YIn2N3 (P-3m1) by PET-OMAD-S (machine-learned potential) -> ΔEf -0.5 eV per atom
Na2Zn2CSe (P4mm) by PET-OMat-S (machine-learned potential) -> ΔEf 0.0 eV per atom
SbB2N3 (C2/m) by DFT (LDA) (remark: doubtful: it includes the strain energy of another functional's geometry) -> ΔEf -0.7 eV per atom
A15 Cr3Ge by DFT (PBE) -> ΔEf -0.1 eV per atom
TaNb2P3 (Fdd2) by PET-OMAD-S (machine-learned potential) -> ΔEf -1.1 eV per atom
CaSrTi2O6 (P4/mmm) by DFT (PBEsol) -> ΔEf -3.2 eV per atom
HfSiC2 (P63mc) by DFT (r2SCAN) -> ΔEf -0.2 eV per atom
NbTi2Si2Ge (P2/m) by WC (remark: doubtful: it includes the strain energy of another functional's geometry) -> ΔEf -0.5 eV per atom